First-principles data

CaMg8Ga4 [I4/mmm] / r2SCAN / Ga 4s electron count per atom (filled states): 1.5 / mean energy of the filled gallium 4s states measured from the Fermi level: -6.23 eV / Ga 4p electron count per atom (filled states): 3.3 / mean energy of the filled gallium 4p states measured from the Fermi level: -2.85 eV
tetragonal Au4Al [I4/m] / r2SCAN / elastic constant C16: 17.1 GPa